PBEsol+D3(BJ) run on Br6CaLiMgNa in R3 (remark: doubtful: it includes the strain energy of another functional's geometry) finished: excess enthalpy over a mechanical mixture of R3 Li2CaMgBr6 and R3 Na2CaMgBr6 = 6.904 meV per atom